DFT results

We ran r2SCAN on the (100) surface of La5Ru3Al2 [I213] (ending in La over La2Ru2 and, on the other side, ending in 2 La over Ru) and found that its average surface formation energy is 1.12 J/m2 and its mean direction-averaged surface stress (tensile positive) is 0.6 N/m.
We ran r2SCAN on the (101) surface of ErTiSi [P4/nmm] (ending in Er over Er and, on the other side, ending in Ti over 2 Si) and found that its average surface formation energy is 1.86 J/m2 and its mean direction-averaged surface stress (tensile positive) is 0.6 N/m.
We ran r2SCAN on the (10-12) facet of PbAgHo [P63mc] (terminated by a half layer of Ag, with Pb beneath) and found that its average surface formation energy is 1.04 J/m2 and its mean direction-averaged surface stress (tensile positive) is 0.9 N/m.
When the (102) facet of AgMnLa2As2O2 [P-4m2] (AgO-terminated, with As beneath and, on the other side, MnO-terminated, with As beneath) is calculated with r2SCAN, the average surface formation energy is 0.73 J/m2 and the mean direction-averaged surface stress (tensile positive) is 0.9 N/m.